First-principles data

1. CsCl-type YbZn: DFT (r2SCAN) permittivity at 633 nm (ε1) -6.1, permittivity at 633 nm (ε2) 8.7